Task: estimate the PBE+D3(BJ) result for a 2D sheet of BiSbTe3 (bilayer, parallel stacking, Te over Te).
Answer: binding energy of the two layers 0.236 J/m²

Task: estimate the PBE result for YGe2 (P6/mmm) (remark: doubtful: it includes the strain energy of another functional's geometry).
Answer: energy of formation -0.50 eV per atom

Q: What does MACE-MPA-0 (machine-learned potential) give for Li4Cu2GeSb (P-4m2) (2 + 2 superlattice)?
A: The volume is 14.6 Å³ per atom.

Q: What does PBEsol give for Au2Ni2Pd2InGe (P3m1) (2 + 2 superlattice)?
A: The energy of formation is 0.06 eV per atom.

Q: What does GW (G₀W₀@PBE) give for ZrSSe (P3m1)?
A: The calculated band gap is 1.02 eV.
Experimentally, ZrSSe (P-3m1) has a band gap of 1.46 eV (single crystal, n-type, approximate).

Task: estimate the PBE result for Pb2Sn2Se2TeS (P4/mmm) ((1,1) superlattice).
Answer: energy of formation -0.42 eV per atom

Task: estimate the MS2 result for V4C2AsP (P-6m2) ((1,1) superlattice).
Answer: calculated band gap 0.00 eV

Task: estimate the r2SCAN result for Co2Mn2SbAs (P-4m2) ((1,1) superlattice) (remark: doubtful).
Answer: calculated band gap 0.00 eV